First-principles data

Ca5GaGe2 (I4/mcm, #140), neutral Ge on the Ga site, 32-atom host supercell, chemical potentials taken from the elemental phases by rVV10 (remark: doubtful: it includes the strain energy of another functional's geometry) => defect formation energy -0.75 eV
MgGaAs (C2, #5), (001) facet, t_film = 15.0 Å by HISS+SOC (remark: doubtful: it includes the strain energy of another functional's geometry) => specific surface energy 0.35 J/m²
BeZnCd8S4Te6 (Pm, #6) by DFT-HSE06 => formation enthalpy -0.61 eV per atom
Cs2Ba3Cu2Sb2S10 (P-1, #2) by r2SCAN+D3(BJ) => theoretical largest gap near E_F 1.691 eV, theoretical gap between the highest occupied and lowest unoccupied levels 1.691 eV